First-principles data

compound & space group & case & method & remark & highest-frequency Γ mode without LO–TO splitting [cm^-1] \\
\hline
Ga3Al2As3P2 & Cm & +0.75% shear strain between [001] and [010] & MACE-MPA-0 (machine-learned potential) & without LO-TO splitting & 410 \\
K2ZrRuO6 & Amm2 & - & MACE-MPA-0 (machine-learned potential) & without LO-TO splitting & 738 \\